- monoclinic NiSO₄ (P2₁/m), at a temperature of 600 K: r²SCAN+U+rVV10 median phonon group velocity (heat-carrying modes, minimum-κ direction) 1.7 km s⁻¹, median phonon lifetime (heat-carrying modes, minimum-κ direction) 6.3 ps
- AgZnPdF6 (C2/c), at 300 K: DFT-r2SCAN median phonon group velocity (heat-carrying modes, minimum-κ direction) 1.0 km s⁻¹, median phonon lifetime (heat-carrying modes, minimum-κ direction) 4.3 ps
- orthorhombic Ba₂TaMoN₅ (Cmc2₁), at a temperature of 300 K: DFT-r2SCAN median phonon group velocity (heat-carrying modes, minimum-κ direction) 1.7 km s⁻¹, median phonon lifetime (heat-carrying modes, minimum-κ direction) 17 ps
- hexagonal GdUH₂I₄ (P6̄m2), at a temperature of 300 K: r²SCAN+rVV10 median vg of heat-carrying phonons along the κ_max direction 1.5 km s⁻¹, median lifetime of phonons carrying heat along the best-conducting direction 21 ps